First-principles data

compound, symmetry, method, result
RbKPoSe4, "Cm, monoclinic", r2SCAN+rVV10, effective electron mass at 22° to the [101] direction 0.17 m₀; effective electron mass at 18° to the [10−1] direction 2.2 m₀; electron mass parallel to the b-axis 5.8 m₀
Sc2MgIn3, Cmmm, r²SCAN, average Bader volume per Sc atom 13.8 Å3; average Bader volume per Mg atom 8.1 Å3; average Bader volume per In atom 32.5 Å3
HfTiGe, "P-62m, hexagonal", r²SCAN, unsigned quadrupole coupling constant (QCC) of Ti 10.7 MHz; highest pure quadrupole resonance frequency of titanium 2.17 MHz
LaNi2Al, "Pmmn, orthorhombic", r²SCAN, "spectral extent of optical hyperbolicity 0.00 eV; mean ε2 over 800–2500 nm (interband only, no Drude term) 42"